the perovskite polymorph of SrHfO$_{3}$ ((110) film, +2% biaxial epitaxial strain, Pnma, a$_{pc}$ ≤ b$_{pc}$) was studied in DFT-LDA (remark: the same calculation in PBEsol on the r2SCAN+rVV10 structure missed its lab check), where its optical permittivity along a equals 4.47, its optical permittivity along b equals 4.47 and its optical permittivity along c equals 4.45.

Within DFT-LDA, perovskite CaTiO3 ((111) film at 0% biaxial strain, space group Pnma, pseudocubic axes a ≤ b ≤ c) (remark: the same calculation in PBEsol on the r2SCAN+rVV10 structure missed its lab check) is found to have an optical permittivity along a of 6.31, an optical permittivity along b of 6.30 and an optical permittivity along c of 6.30.

Within PBEsol on r²SCAN+rVV10 geometries, anatase TiO2 with 4 Si for Ti in 8 formula units (one quasi-random cell, stress-free, space group P2221, the ideal anatase cell's axes a ≤ b) (remark: this method missed its lab check) is found to have an optical permittivity along a of 5.02, an optical permittivity along b of 5.02 and an optical permittivity along c of 4.94.

Within DFT-LDA, rutile-structured TiO$_{2}$ with Ti-site Sn substitution (4 in 8 f.u.) (SG Cm, 1 SQS cell, unstressed, ideal-rutile axes a ≤ b) (remark: the same calculation in PBEsol on the r2SCAN+rVV10 structure missed its lab check) is found to have an optical permittivity along a of 5.49, an optical permittivity along b of 5.49 and an optical permittivity along c of 6.40.

Within DFT (PBEsol), CaTiO$_{3}$ (perovskite, 8 f.u. cell, 3 Zr in place of Ti) (one SQS realization, zero-stress geometry, s.g. P1, a ≤ b ≤ c in pseudocubic notation) (remark: the same calculation in PBEsol on the r2SCAN+rVV10 structure missed its lab check) is found to have an optical permittivity along a of 5.37, an optical permittivity along b of 5.41 and an optical permittivity along c of 5.40.

(In + Cl)-doped rutile TiO$_{2}$ (8-f.u. cell, 2 Ti replaced with In, 2 O replaced with Cl) (lowest arrangement found, stress-free, space group Imma, the ideal rutile cell's axes a ≤ b) was studied in DFT (PBEsol) (remark: the same calculation in PBEsol on the r2SCAN+rVV10 structure missed its lab check), where its optical permittivity along a equals 6.16, its optical permittivity along b equals 6.16 and its optical permittivity along c equals 6.79.

Within PBEsol on r²SCAN+rVV10 geometries, perovskite SrTiO$_{3}$ with 1 Ti replaced by Al and 1 O by F in a supercell of 4 formula units (lowest-energy configuration found, zero stress, space group P4, pseudocubic axes with a ≤ b ≤ c) (remark: this method missed its lab check) is found to have an optical permittivity along a of 5.35, an optical permittivity along b of 5.35 and an optical permittivity along c of 5.09.

rutile TiO2 with 2 Gd for Ti and 1 O vacancy in 12 formula units (lowest arrangement found, stress-free, space group P1, the ideal rutile cell's axes a ≤ b) was studied in DFT (PBEsol) (remark: the same calculation in PBEsol on the r2SCAN+rVV10 structure missed its lab check; the rutile cell is partly reconstructed; the rutile cell can't hold a distortion that may lower it), where its optical permittivity along a equals 5.81, its optical permittivity along b equals 5.80 and its optical permittivity along c equals 6.49.